At the r²SCAN with spin–orbit coupling level, BaSrTi2N4 (P4mm) (remark: The undoped crystal's own electrons and holes change the coefficient by 10 μV/K or more up to 10¹⁸ per cm³ at 900 K, and the second set's often at heavier doping and lower temperature too. Those values hang on the gap, and on giving electrons and holes the same relaxation time. r2SCAN usually makes a gap too narrow. HSE06 gives these bands a gap of 1.83 eV) shows an equilibrium electron-hole pair density of the undoped crystal at 600 K of 4.4e+15 cm^-3 and an equilibrium electron-hole pair density of the undoped crystal at 900 K of 2.6e+17 cm^-3.
According to HSE06 with spin–orbit coupling, tetragonal thallium monosulfide (I4/mcm, no. 140) has an equilibrium electron-hole pair density of the undoped crystal at 600 K of 1.8e+15 cm^-3 and an equilibrium electron-hole pair density of the undoped crystal at 900 K of 1e+17 cm^-3.
At the HSE06 with spin–orbit coupling level, Ca3PbH2 (Cmcm, no. 63) shows an equilibrium electron-hole pair density of the undoped crystal at 300 K of 4.8e+16 cm^-3, an equilibrium electron-hole pair density of the undoped crystal at 600 K of 1.9e+18 cm^-3 and an equilibrium electron-hole pair density of the undoped crystal at 900 K of 9.7e+18 cm^-3.
According to HSE06 with spin–orbit coupling, ScGeSe3 (Cmc2_1, no. 36) has an equilibrium electron-hole pair density of the undoped crystal at 300 K of 1.9e+21 cm^-3, an equilibrium electron-hole pair density of the undoped crystal at 600 K of 1.9e+21 cm^-3 and an equilibrium electron-hole pair density of the undoped crystal at 900 K of 2e+21 cm^-3.
According to r²SCAN with spin–orbit coupling, 1T-zirconium ditelluride (remark: The undoped crystal's own electrons and holes change the coefficient by 10 μV/K or more up to 10²⁰ per cm³ at 300 K, up to 10²¹ at 600 K and up to 10²¹ at 900 K, and the second set's often at heavier doping and lower temperature too. Those values, of which some even have their sign reversed, hang on the overlap, and on giving electrons and holes the same relaxation time. r2SCAN can close a real gap. HSE06 gives these bands no gap) has an equilibrium electron-hole pair density of the undoped crystal at 300 K of 4.9e+20 cm^-3, an equilibrium electron-hole pair density of the undoped crystal at 600 K of 5.4e+20 cm^-3 and an equilibrium electron-hole pair density of the undoped crystal at 900 K of 6.1e+20 cm^-3.
At the DFT-HSE06 level, Tb2O2Te (I4/mmm) shows an equilibrium electron-hole pair density of the undoped crystal at 900 K of 5.4e+15 cm^-3.
According to HSE06 with spin–orbit coupling, Hf2TiNi2Pd2As4 (Pm, no. 6) has an equilibrium electron-hole pair density of the undoped crystal at 300 K of 1.4e+20 cm^-3, an equilibrium electron-hole pair density of the undoped crystal at 600 K of 2e+20 cm^-3 and an equilibrium electron-hole pair density of the undoped crystal at 900 K of 3e+20 cm^-3.
At the HSE06 with spin–orbit coupling level, Cd2Sn2As3P (C2, no. 5) shows an equilibrium electron-hole pair density of the undoped crystal at 300 K of 6.9e+13 cm^-3, an equilibrium electron-hole pair density of the undoped crystal at 600 K of 3.5e+16 cm^-3 and an equilibrium electron-hole pair density of the undoped crystal at 900 K of 4e+17 cm^-3.
At the r²SCAN with spin–orbit coupling level, stannite silver zinc tin sulfide (remark: The undoped crystal's own electrons and holes change the coefficient by 10 μV/K or more up to 10¹⁸ per cm³ at 600 K and up to 10¹⁹ at 900 K, and the second set's often at heavier doping and lower temperature too. Those values, of which some even have their sign reversed, hang on the gap, and on giving electrons and holes the same relaxation time. r2SCAN usually makes a gap too narrow. HSE06 gives these bands a gap of 1.34 eV) shows an equilibrium electron-hole pair density of the undoped crystal at 600 K of 5e+16 cm^-3 and an equilibrium electron-hole pair density of the undoped crystal at 900 K of 9.3e+17 cm^-3.
According to HSE06 with spin–orbit coupling, SrCaP2 (P-62m, no. 189) has an equilibrium electron-hole pair density of the undoped crystal at 600 K of 1.1e+15 cm^-3 and an equilibrium electron-hole pair density of the undoped crystal at 900 K of 1e+17 cm^-3.
According to HSE06 with spin–orbit coupling, wurtzite-stannite copper zinc silicon selenide has an equilibrium electron-hole pair density of the undoped crystal at 900 K of 8.7e+14 cm^-3.
At the r²SCAN with spin–orbit coupling level, Ba3LaIrO6 (R-3c) (remark: The holes are so heavy that they may hop rather than move in bands, which the calculation assumes) shows an equilibrium electron-hole pair density of the undoped crystal at 900 K of 1.3e+16 cm^-3.
According to DFT-HSE06, TlHoSe2 (R-3m, no. 166) has an equilibrium electron-hole pair density of the undoped crystal at 900 K of 2.2e+15 cm^-3.
At the HSE06 with spin–orbit coupling level, ZnSnAs2 (zinc tin arsenide) (R3m, no. 160) shows an equilibrium electron-hole pair density of the undoped crystal at 300 K of 8.5e+17 cm^-3, an equilibrium electron-hole pair density of the undoped crystal at 600 K of 4.4e+18 cm^-3 and an equilibrium electron-hole pair density of the undoped crystal at 900 K of 1.2e+19 cm^-3.
At the r²SCAN with spin–orbit coupling level, BaMgBiF (P4/nmm, no. 129) (remark: The undoped crystal's own electrons and holes change the coefficient by 10 μV/K or more up to 10¹⁸ per cm³ at 900 K, and the second set's often at heavier doping and lower temperature too. Those values hang on the gap, and on giving electrons and holes the same relaxation time. r2SCAN usually makes a gap too narrow. HSE06 gives these bands a gap of 0.90 eV) shows an equilibrium electron-hole pair density of the undoped crystal at 600 K of 1.3e+16 cm^-3 and an equilibrium electron-hole pair density of the undoped crystal at 900 K of 3.6e+17 cm^-3.
According to r²SCAN with spin–orbit coupling, BaLaAuTe2Se (Cmcm, no. 63) (remark: The undoped crystal's own electrons and holes change the coefficient by 10 μV/K or more up to 10¹⁸ per cm³ at 900 K, and the second set's often at heavier doping and lower temperature too. Those values hang on the gap, and on giving electrons and holes the same relaxation time. r2SCAN usually makes a gap too narrow. HSE06 gives these bands a gap of 1.31 eV) has an equilibrium electron-hole pair density of the undoped crystal at 600 K of 1.1e+15 cm^-3 and an equilibrium electron-hole pair density of the undoped crystal at 900 K of 8.6e+16 cm^-3.